1. orthorhombic calcium titanium oxide in Pnma, substitutional Sc impurity at the Ca site, 1/8 substitution: r2SCAN+rVV10 (remark: doubtful) total spin magnetic moment of the cell 0.478 Bohr magnetons, largest on-site spin moment 0.057 Bohr magnetons
2. orthorhombic InGaTe3 in Cmc21: BEEF-vdW median energy of optical transitions 2.793 eV
3. trigonal MgLaAu2Zn2 in P-3m1: MACE-MPA-0 (machine-learned potential) (remark: without LO-TO splitting) highest-frequency Γ mode without LO–TO splitting 185 1/cm
4. PdAuAg in C2, (100) surface, 6.9 Å film: BEEF-vdW workfunction 5.16 eV